Simulation summary

* Cl-substituted 2H-MoS2 (P63/mmc, 1.56% of S replaced, N_Cl = 5.8×10²⁰ cm⁻³), bulk van der Waals crystal, ordered neutral dopants, lattice fixed at undoped-host r2SCAN+rVV10 values, m (Cs) site, without spin-orbit coupling: r2SCAN on r2SCAN+rVV10 geometries (remark: not checked against measurements; another form is close in energy, and other methods may prefer it) energy of the conduction valley at K relative to the band edge in the undoped host 0.064 eV, Δ energy of the K conduction valley above the CBM, doped vs. undoped 0.023 eV
* Si-substituted 2H-MoTe2 (P63/mmc, 2.08% of Te replaced, N_Si = 5.4×10²⁰ cm⁻³), layered crystal in bulk form, neutral dopant superlattice, r2SCAN+rVV10 cell parameters of the undoped host, SOC excluded: r2SCAN on r2SCAN+rVV10 geometries (remark: not checked against measurements) energy of the conduction valley at K relative to the band edge in the undoped host 0.139 eV, Δ energy of the K conduction valley above the CBM, doped vs. undoped -0.002 eV, depth of the valence valley at K below the valence band edge in the undoped host 0.071 eV, shift on doping of the K hole-valley depth below the valence band maximum 0.011 eV
* 2H-MoTe2 (P63/mmc) with Se on 1% of the Te sites (2.6×10²⁰ cm⁻³), bulk layered crystal, periodic array of neutral dopants, at the undoped r2SCAN+rVV10 lattice, no spin-orbit coupling: LAK on r2SCAN+rVV10 geometries (remark: not checked against measurements) energy of the conduction valley at K relative to the band edge in the undoped host 0.171 eV, Δ energy of the K conduction valley above the CBM, doped vs. undoped -0.010 eV, depth of the valence valley at K below the valence band edge in the undoped host 0.025 eV, shift on doping of the K hole-valley depth below the valence band maximum 0.007 eV